Computed values

clean amorphous Al₂O₃ surface, surface Al atom (bonded to 3 O, and to N of the adsorbate; 0.2 Å below the adsorbate-free surface's top heavy atom) beside intact adsorbed aniline, 0.90 nm⁻² coverage; HSE06 ΔSCF on r2SCAN+rVV10 geometries (remark: one small patch, and a learned potential made the glass; its calibration, in a metal, may not carry over); Al 2p3/2 core-level binding energy (CLBE, from the surface's pre-adsorption vacuum level, aligned to one measured peak) 79.29 eV
bare Al(111), surface Al atom (bonded to 9 Al, and to Al of the adsorbate; 0.1 Å above the adsorbate-free surface's top heavy atom) beside the adsorbed product of the step AlMe3 → AlMe2* + Me*, coverage 0.91 per nm²; RPBE ΔSCF on r2SCAN+rVV10 geometries (remark: its lab check passed, but had no case like this; the product may have lower forms); Al 2p3/2 binding energy (referenced to the Fermi level, calibrated to one measured line) 72.50 eV; Al 2p3/2 BE shift from the substrate signal -0.15 eV